Simulation summary

Formula, Space group, Case, Theory, Remark, E_form [eV]
R8 Si, R-3, "neutral Si vacancy (site 1 of 2), under -1% of biaxial strain in the (0001) plane, 32-atom cell, from the pure elements", PET-OMat-S (machine-learned potential), -, 2.06
ordered MgGa0.5Al1.5O4, Cm, "neutral vacancy on the O sublattice (site 2 of 8), 28-atom cell, from the pure elements", r²SCAN+D3(BJ), doubtful: it includes the strain energy of another functional's geometry, 7.52
Ca2MgCdN2I2, Cmm2, "neutral Mg-on-Ca antisite, 32-atom cell, from the pure elements", DFT-PBEsol, -, 0.83
Y3C2I, P-3m1, "neutral vacancy on the Y sublattice (6-fold site), 24-atom cell, from the pure elements", PET-OMat-S (machine-learned potential), -, 6.92